First-principles data

r2SCAN gives Sn₄SSe₂Te in P2/m an average distance from the Sn site to its 6 nearest neighbors of 3.032 Å.
HSE06 predicts that K₂CaSnS₄ in P2/m has an average distance from the Sn site to its 6 nearest neighbors of 2.625 Å.
r2SCAN+D3(BJ) gives Sn₄S₇Se in Cm an average distance from the Sn site to its 6 nearest neighbors of 2.587 Å.
r2SCAN predicts that NaAuSnSe₂ in P2/c has an average distance from the Sn site to its 6 nearest neighbors of 3.163 Å.
HSE06 gives Hf₃SnO₈ in C2/m an average distance from the Sn site to its 6 nearest neighbors of 2.069 Å.
r2SCAN gives Sn₂SeS in C2/m an average distance from the Sn site to its 6 nearest neighbors of 2.959 Å.
HSE06 predicts that SnLa₂TiO₆ in P2₁/c has an average distance from the Sn site to its 6 nearest neighbors of 2.446 Å.